{"formula": "Lu2BiO4I", "sg": "P4/nmm", "xc": "PBE", "mass density [g/cc]": 8.63, "formation energy ΔE_cp relative to the most competing phases [meV atom⁻¹]": 116, "energy of cohesion [eV per atom]": 5.53}
{"formula": "LaOsSi", "sg": "Pnma", "case": "nonmagnetic calculation", "xc": "r2SCAN", "mass density [g/cc]": 10.18, "energy of cohesion [eV per atom]": 6.15, "density of states at the Fermi level [per eV per atom]": 0.702}
{"formula": "CsHBrCl", "sg": "Ima2", "xc": "r2SCAN+rVV10", "mass density [g/cc]": 3.30, "energy of cohesion [eV per atom]": 2.84}
{"formula": "stannite-type CuZn2InSe4", "xc": "r2SCAN+rVV10", "mass density [g/cc]": 5.57, "formation energy ΔE_cp relative to the most competing phases [meV atom⁻¹]": 5, "energy of cohesion [eV per atom]": 3.30}
{"formula": "calcium tetrafluoroborate", "sg": "P2_1", "xc": "r2SCAN", "mass density [g/cc]": 2.48, "formation energy ΔE_cp relative to the most competing phases [meV atom⁻¹]": 22, "energy of cohesion [eV per atom]": 5.39}
{"formula": "SiBCP", "sg": "R3m", "xc": "PBE", "mass density [g/cc]": 3.05, "energy of cohesion [eV per atom]": 5.73}
{"formula": "Hf3Au2", "sg": "P4_2/mnm", "xc": "PBE", "mass density [g/cc]": 15.11, "formation energy ΔE_cp relative to the most competing phases [meV atom⁻¹]": 91, "energy of cohesion [eV per atom]": 5.46, "density of states at the Fermi level [per eV per atom]": 1.10}
{"formula": "Co4ZnAl3", "sg": "Im-3m", "xc": "r2SCAN", "mass density [g/cc]": 7.03, "formation energy ΔE_cp relative to the most competing phases [meV atom⁻¹]": 45, "energy of cohesion [eV per atom]": 4.26, "density of states at the Fermi level [per eV per atom]": 0.25}
{"formula": "MgMn2TeCl4", "sg": "P-3m1", "xc": "r2SCAN+U+rVV10", "mass density [g/cc]": 3.58}
{"formula": "Rb3SbS2F4", "sg": "P3m1", "xc": "r2SCAN+rVV10", "mass density [g/cc]": 3.55, "formation energy ΔE_cp relative to the most competing phases [meV atom⁻¹]": 107, "energy of cohesion [eV per atom]": 3.61}
{"formula": "Nb5Al4C8", "sg": "R-3m", "xc": "r2SCAN", "mass density [g/cc]": 5.80, "formation energy ΔE_cp relative to the most competing phases [meV atom⁻¹]": 45, "energy of cohesion [eV per atom]": 6.74, "density of states at the Fermi level [per eV per atom]": 0.28}
{"formula": "AgIrF8", "sg": "P42_12", "xc": "PBE", "mass density [g/cc]": 3.37, "formation energy ΔE_cp relative to the most competing phases [meV atom⁻¹]": 12, "energy of cohesion [eV per atom]": 3.30, "density of states at the Fermi level [per eV per atom]": 0.52}
{"formula": "Hg6Si3Te11", "sg": "P1", "xc": "r2SCAN", "mass density [g/cc]": 6.49, "formation energy ΔE_cp relative to the most competing phases [meV atom⁻¹]": 50, "energy of cohesion [eV per atom]": 2.20}
{"formula": "Ag5Pb2O6", "sg": "Cm", "xc": "r2SCAN", "mass density [g/cc]": 7.97, "energy of cohesion [eV per atom]": 3.30, "density of states at the Fermi level [per eV per atom]": 0.084}
{"formula": "BaBiO2I", "sg": "Cmcm", "xc": "r2SCAN+rVV10", "mass density [g/cc]": 6.76, "energy of cohesion [eV per atom]": 4.45}
{"formula": "KNa2BN2", "sg": "I4/mmm", "xc": "r2SCAN", "mass density [g/cc]": 2.26, "formation energy ΔE_cp relative to the most competing phases [meV atom⁻¹]": -36, "energy of cohesion [eV per atom]": 3.78}
{"formula": "TlBa2TaO6", "sg": "I4/m", "xc": "r2SCAN", "mass density [g/cc]": 8.40, "formation energy ΔE_cp relative to the most competing phases [meV atom⁻¹]": -38, "energy of cohesion [eV per atom]": 5.79}
{"formula": "Cr2O3Cl3", "sg": "Cc", "xc": "r2SCAN+rVV10", "mass density [g/cc]": 2.80, "formation energy ΔE_cp relative to the most competing phases [meV atom⁻¹]": 52, "energy of cohesion [eV per atom]": 4.15}
{"formula": "SmCuO3", "sg": "Pnma", "xc": "r2SCAN", "mass density [g/cc]": 7.83, "formation energy ΔE_cp relative to the most competing phases [meV atom⁻¹]": 5}
{"formula": "Cs2LuCrS4", "sg": "R-3m", "xc": "r2SCAN+rVV10", "mass density [g/cc]": 5.16, "formation energy ΔE_cp relative to the most competing phases [meV atom⁻¹]": 29, "energy of cohesion [eV per atom]": 4.42}
{"formula": "Ti2Ni2In", "sg": "P4/mbm", "xc": "PBE", "mass density [g/cc]": 7.21, "formation energy ΔE_cp relative to the most competing phases [meV atom⁻¹]": -66, "energy of cohesion [eV per atom]": 4.89, "density of states at the Fermi level [per eV per atom]": 0.62}
{"formula": "Cs3CuO3", "sg": "P-62m", "xc": "r2SCAN", "mass density [g/cc]": 4.88, "formation energy ΔE_cp relative to the most competing phases [meV atom⁻¹]": 41, "energy of cohesion [eV per atom]": 3.18}
{"formula": "BaY2ThO6", "sg": "P-3m1", "xc": "r2SCAN", "mass density [g/cc]": 6.93, "formation energy ΔE_cp relative to the most competing phases [meV atom⁻¹]": 96, "energy of cohesion [eV per atom]": 6.98}
{"formula": "Y3Ir4Ga4", "sg": "Immm", "xc": "PBE", "mass density [g/cc]": 10.51, "formation energy ΔE_cp relative to the most competing phases [meV atom⁻¹]": 53, "energy of cohesion [eV per atom]": 5.50, "density of states at the Fermi level [per eV per atom]": 0.62}
{"formula": "Cs2CuO3", "sg": "C2/c", "xc": "r2SCAN+rVV10", "mass density [g/cc]": 4.48, "energy of cohesion [eV per atom]": 3.29}
{"formula": "tungsten sulfide selenide", "sg": "P-3m1", "xc": "r2SCAN+rVV10", "mass density [g/cc]": 8.42, "formation energy ΔE_cp relative to the most competing phases [meV atom⁻¹]": 11}
{"formula": "LaRu2Ge2", "sg": "I4/mmm", "xc": "r2SCAN", "mass density [g/cc]": 8.58, "formation energy ΔE_cp relative to the most competing phases [meV atom⁻¹]": -133, "energy of cohesion [eV per atom]": 5.59, "density of states at the Fermi level [per eV per atom]": 0.38}
{"formula": "Sr7Ti2O11", "sg": "I4/mmm", "xc": "r2SCAN", "mass density [g/cc]": 4.94, "energy of cohesion [eV per atom]": 5.88}
{"formula": "AgS2Cl6", "sg": "P-1", "xc": "r2SCAN+rVV10", "mass density [g/cc]": 2.83, "formation energy ΔE_cp relative to the most competing phases [meV atom⁻¹]": 24, "energy of cohesion [eV per atom]": 2.29}
{"formula": "CaCo4B4", "sg": "P42/n", "xc": "r2SCAN", "mass density [g/cc]": 5.90, "energy of cohesion [eV per atom]": 5.43, "density of states at the Fermi level [per eV per atom]": 0.405}
{"formula": "Tl2CuF4", "sg": "P2_1/c", "xc": "r2SCAN+rVV10", "mass density [g/cc]": 7.72, "formation energy ΔE_cp relative to the most competing phases [meV atom⁻¹]": 25, "energy of cohesion [eV per atom]": 3.66}
{"formula": "Pd2Sn3Sb", "sg": "P-4m2", "xc": "r2SCAN", "mass density [g/cc]": 8.27, "energy of cohesion [eV per atom]": 3.72, "density of states at the Fermi level [per eV per atom]": 0.396}